At the M06 level, As1 Cs1 Ga1 H1 in No. 156 shows a computed minimum direct band gap of 2.174 eV.